Calculated properties

When hole-type charge carriers in PbZrS3 (space group Pnma) is calculated with HSE06+SOC, the Seebeck coefficient (1e+18 cm⁻³ doping, 300 K) is 533 uV/K, the Seebeck coefficient (1e+19 cm⁻³ doping, 300 K) is 337 uV/K, the Seebeck coefficient (1e+20 cm⁻³ doping, 300 K) is 157 uV/K and the Seebeck coefficient (1e+21 cm⁻³ doping, 300 K) is 35 uV/K.
When n-type conduction in Ge4TeSe3 (space group R3m) is calculated with HSE06+SOC, the Seebeck coefficient (1e+18 cm⁻³ doping, 300 K) is -347 uV/K, the Seebeck coefficient (1e+19 cm⁻³ doping, 300 K) is -179 uV/K and the Seebeck coefficient (1e+20 cm⁻³ doping, 300 K) is -59 uV/K.
We ran r²SCAN+SOC on hole-type charge carriers in Nb3Ru5B2 (space group P4/mbm) (remark: The undoped crystal's own electrons and holes change the coefficient by 10 μV/K or more up to 10²¹ per cm³ at 300 K, up to 10²¹ at 600 K and up to 10²¹ at 900 K, and the second set's often at heavier doping and lower temperature too. Those values hang on the overlap, and on giving electrons and holes the same relaxation time. r2SCAN can close a real gap) and found that its Seebeck coefficient (1e+18 cm⁻³ doping, 300 K) is 7 uV/K, its Seebeck coefficient (1e+19 cm⁻³ doping, 300 K) is 7 uV/K, its Seebeck coefficient (1e+20 cm⁻³ doping, 300 K) is 7 uV/K and its Seebeck coefficient (1e+21 cm⁻³ doping, 300 K) is 5 uV/K.
When n-type conduction in Ca3VN3 (space group Cmcm) is calculated with r²SCAN+SOC (remark: The undoped crystal's own electrons and holes change the coefficient by 10 μV/K or more up to 10¹⁹ per cm³ at 900 K, and the second set's often at heavier doping and lower temperature too. Those values hang on the gap, and on giving electrons and holes the same relaxation time. r2SCAN usually makes a gap too narrow. HSE06 gives these bands a gap of 1.89 eV), the Seebeck coefficient (1e+18 cm⁻³ doping, 300 K) is -559 uV/K, the Seebeck coefficient (1e+19 cm⁻³ doping, 300 K) is -362 uV/K, the Seebeck coefficient (1e+20 cm⁻³ doping, 300 K) is -178 uV/K and the Seebeck coefficient (1e+21 cm⁻³ doping, 300 K) is -76 uV/K.
We ran r²SCAN+SOC on n-type conduction in Li2Sn(OH)6 (space group P2_1/c) and found that its Seebeck coefficient (1e+18 cm⁻³ doping, 300 K) is -404 uV/K, its Seebeck coefficient (1e+19 cm⁻³ doping, 300 K) is -212 uV/K and its Seebeck coefficient (1e+20 cm⁻³ doping, 300 K) is -67 uV/K.
We ran r²SCAN+SOC on hole-type charge carriers in CuAlBr4 (space group P-42c) (remark: The holes are so heavy that they may hop rather than move in bands, which the calculation assumes) and found that its Seebeck coefficient (1e+18 cm⁻³ doping, 300 K) is 673 uV/K, its Seebeck coefficient (1e+19 cm⁻³ doping, 300 K) is 476 uV/K, its Seebeck coefficient (1e+20 cm⁻³ doping, 300 K) is 285 uV/K and its Seebeck coefficient (1e+21 cm⁻³ doping, 300 K) is 138 uV/K.
We ran r²SCAN+SOC on hole-type charge carriers in Ba4Mg(CN2)4F2 (space group P2_1/c) and found that its Seebeck coefficient (1e+18 cm⁻³ doping, 300 K) is 604 uV/K, its Seebeck coefficient (1e+19 cm⁻³ doping, 300 K) is 407 uV/K, its Seebeck coefficient (1e+20 cm⁻³ doping, 300 K) is 222 uV/K and its Seebeck coefficient (1e+21 cm⁻³ doping, 300 K) is 79 uV/K.
We ran r²SCAN+SOC on hole-type charge carriers in ZrSnF6 (space group Fm-3m) and found that its Seebeck coefficient (1e+18 cm⁻³ doping, 300 K) is 581 uV/K, its Seebeck coefficient (1e+19 cm⁻³ doping, 300 K) is 383 uV/K, its Seebeck coefficient (1e+20 cm⁻³ doping, 300 K) is 196 uV/K and its Seebeck coefficient (1e+21 cm⁻³ doping, 300 K) is 65 uV/K.
When n-type conduction in Rb2(N3)I (space group P4/mbm) is calculated with HSE06+SOC, the Seebeck coefficient (1e+18 cm⁻³ doping, 300 K) is -494 uV/K, the Seebeck coefficient (1e+19 cm⁻³ doping, 300 K) is -298 uV/K, the Seebeck coefficient (1e+20 cm⁻³ doping, 300 K) is -124 uV/K and the Seebeck coefficient (1e+21 cm⁻³ doping, 300 K) is -27 uV/K.
When hole-type charge carriers in rock-salt ZnSe is calculated with r²SCAN+SOC (remark: The undoped crystal's own electrons and holes change the coefficient by 10 μV/K or more up to 10²¹ per cm³ at 300 K, up to 10²¹ at 600 K and up to 10²¹ at 900 K, and the second set's often at heavier doping and lower temperature too. Those values hang on the overlap, and on giving electrons and holes the same relaxation time. r2SCAN can close a real gap. HSE06 gives these bands no gap), the Seebeck coefficient (1e+18 cm⁻³ doping, 300 K) is 41 uV/K, the Seebeck coefficient (1e+19 cm⁻³ doping, 300 K) is 41 uV/K, the Seebeck coefficient (1e+20 cm⁻³ doping, 300 K) is 43 uV/K and the Seebeck coefficient (1e+21 cm⁻³ doping, 300 K) is 50 uV/K.
We ran HSE06+SOC on n-type conduction in NZP (NaZr2(PO4)3) (remark: The electrons are so heavy that they may hop rather than move in bands, which the calculation assumes) and found that its Seebeck coefficient (1e+18 cm⁻³ doping, 300 K) is -718 uV/K, its Seebeck coefficient (1e+19 cm⁻³ doping, 300 K) is -520 uV/K, its Seebeck coefficient (1e+20 cm⁻³ doping, 300 K) is -321 uV/K and its Seebeck coefficient (1e+21 cm⁻³ doping, 300 K) is -114 uV/K.
When n-type conduction in orthorhombic BeSiN2 is calculated with r²SCAN+SOC, the Seebeck coefficient (1e+18 cm⁻³ doping, 300 K) is -461 uV/K, the Seebeck coefficient (1e+19 cm⁻³ doping, 300 K) is -267 uV/K, the Seebeck coefficient (1e+20 cm⁻³ doping, 300 K) is -101 uV/K and the Seebeck coefficient (1e+21 cm⁻³ doping, 300 K) is -47 uV/K.
We ran r²SCAN+SOC on holes in KLaO2 (space group R-3m) and found that its Seebeck coefficient (1e+18 cm⁻³ doping, 300 K) is 709 uV/K, its Seebeck coefficient (1e+19 cm⁻³ doping, 300 K) is 512 uV/K, its Seebeck coefficient (1e+20 cm⁻³ doping, 300 K) is 319 uV/K and its Seebeck coefficient (1e+21 cm⁻³ doping, 300 K) is 158 uV/K.
When n-type conduction in LiInSi2O6 pyroxene is calculated with r²SCAN+SOC, the Seebeck coefficient (1e+18 cm⁻³ doping, 300 K) is -397 uV/K, the Seebeck coefficient (1e+19 cm⁻³ doping, 300 K) is -207 uV/K and the Seebeck coefficient (1e+20 cm⁻³ doping, 300 K) is -65 uV/K.
When hole-type charge carriers in BaPd2S4 (space group P2_1/m) is calculated with r²SCAN+SOC (remark: The undoped crystal's own electrons and holes change the coefficient by 10 μV/K or more up to 10¹⁸ per cm³ at 900 K, and the second set's often at heavier doping and lower temperature too. Those values hang on the gap, and on giving electrons and holes the same relaxation time. r2SCAN usually makes a gap too narrow. HSE06 gives these bands a gap of 1.78 eV), the Seebeck coefficient (1e+18 cm⁻³ doping, 300 K) is 671 uV/K, the Seebeck coefficient (1e+19 cm⁻³ doping, 300 K) is 473 uV/K, the Seebeck coefficient (1e+20 cm⁻³ doping, 300 K) is 275 uV/K and the Seebeck coefficient (1e+21 cm⁻³ doping, 300 K) is 91 uV/K.
We ran HSE06+SOC on hole-type charge carriers in BaSi2O5 (space group Pnma) and found that its Seebeck coefficient (1e+18 cm⁻³ doping, 300 K) is 752 uV/K, its Seebeck coefficient (1e+19 cm⁻³ doping, 300 K) is 553 uV/K, its Seebeck coefficient (1e+20 cm⁻³ doping, 300 K) is 357 uV/K and its Seebeck coefficient (1e+21 cm⁻³ doping, 300 K) is 174 uV/K.